Crystal; Symmetry; Case; Theory; Remark; Result
bare MgO(100); -; "O atom (bonded to H and C, and to Mg of the surface; donating an H bond to O) of intact adsorbed EtOH, coverage 0.71 per nm²"; r2SCAN+rVV10; -; "O–H bond length 0.99 Å; O–C bond length 1.43 Å; bond length between adsorbate O and surface Mg 2.18 Å; r(H···O) as hydrogen-bond donor 1.76 Å; vertical distance above the highest heavy atom of the adsorbate-free surface 2.1 Å"
atomic H on the Co/Si-terminated CoSi(100) surface; -; 1.3 H atoms/nm², most stable site; r2SCAN+rVV10 on rescaled rev-vdW-DF2 geometries; "the same calculation in rev-vdW-DF2 missed its lab check on pure metals; the slab may have a lower magnetic state; the clean slab may be magnetic"; adsorption energy of H relative to ½ H2(g) (negative = exothermic) -0.31 eV
amorphous In-Ga oxide (In:Ga = 1:1); -; "O atom (neighbours In at 2.14 Å (which has 5 O), In at 2.19 Å (6 O), In at 2.23 Å (6 O), In at 2.26 Å (6 O); 2.36 Å from the defect) at an O vacancy (charge +2; the missing O was bonded to 2 In and 1 Ga; nearest metals In at 2.1 Å, Ga at 2.5 Å, In at 2.6 Å, In at 3.2 Å and In at 3.3 Å)"; DFT (r2SCAN); "not checked against measurements; a learned potential made the glass; includes a lasting rearrangement of the glass; without the cell's charged background, about 0.2 eV higher per unit of positive charge; with the core hole its sign may differ"; "initial-state ΔBE(O 1s) vs. the O mean in the defect-free film 0.78 eV; defect-induced initial-state shift in the O 1s binding energy of the same atom 1.03 eV"
gas-phase dissociation HfCl3(OPh)⁺ → HfCl2(OPh) + Cl⁺; -; -; ωB97M-V//ωB97X-D3(BJ); not checked against measurements; dissociation energy D_0 9.81 eV
Ta (tantalum metal); Im-3m; Ag interstitial (Ag_i); DFT (r2SCAN); not checked against measurements; Ag defect formation energy (reference: elemental bulk Ag) 5.24 eV
amorphous In-Zn-O with In:Zn = 1:1; -; defect-free; r2SCAN with semicore states; "such values missed their lab check; a learned potential made the glass"; "mean absolute ¹⁷O quadrupolar coupling constant C_Q averaged over 4 quenched samples 2.57 MHz; ¹⁷O NMR quadrupolar coupling C_Q (mean absolute value, minimum over 4 melt-quench models) 2.50 MHz; average magnitude of the ¹⁷O quadrupole coupling constant C_Q, highest of 4 melt-quenched structures 2.66 MHz; scatter (1σ) of the mean size of the quadrupole coupling C_Q of ¹⁷O (over 4 quenched samples) 0.07 MHz; mean size of the quadrupole coupling C_Q of ⁶⁷Zn (mean over 4 quenched samples) 21.4 MHz; mean size of the quadrupole coupling C_Q of ⁶⁷Zn (lowest of 4 quenched samples) 19.6 MHz"
amorphous InGaZnO_x (In/Ga/Zn molar ratio 5/1/3); -; "O atom (bonded to 1 Ga and 2 Zn; 2.90 Å from the defect) at interstitial H (charge -1; as H on metal; nearest metals In at 2.0 Å, In at 2.1 Å, In at 2.3 Å, Zn at 2.8 Å and Ga at 3.4 Å)"; LAK on r2SCAN geometries; "such values missed their lab check; a learned potential made the glass; usually not the lowest form at this charge"; ¹⁷O quadrupolar coupling constant C_Q 4.48 MHz
gaseous BeI2; -; name: beryllium diiodide; ωB97M-V//ωB97X-D3(BJ); not checked against measurements; "vertical ionisation energy (VIE) 9.88 eV; adiabatic ionisation energy 9.83 eV; adiabatic EA 0.60 eV; negative-ion vertical detachment energy 1.55 eV"